Compound  Space group  Case  Functional  Remark  ¹⁹F principal hyperfine coupling constant (smallest in magnitude) [MHz]  Middle-magnitude ¹⁹F HFC tensor principal component [MHz]  Principal value of A(¹⁹F) with the largest magnitude [MHz]  A<sub>FC</sub>^core(¹⁹F) [MHz]
ZrSiO4  I41/amd  F on O's site next to N on O's site, charge +1, spin 1/2, about Cs symmetry, nucleus: F with 1 Si at 1.66 Å and 2 Zr at 2.34 to 2.61 Å, part of the defect, 2.61 Å from the atom with the most spin  HSE06  in a test radical the isotropic part was over 25% off the all-electron value  -7.56  -12.6  -16.3  -0.05
monoclinic HfO2  P21/c  Nb on Hf's site next to interstitial F, charge -1, spin 1/2, about C1 symmetry, nucleus: F with 2 Hf at 2.14 to 2.25 Å, 4 O at 2.26 to 2.46 Å and 1 Nb at 2.50 Å, part of the defect, 2.5 Å from the atom with the most spin  HSE06  in a test radical the isotropic part was over 25% off the all-electron value  1.12  -1.80  15.2  -0.13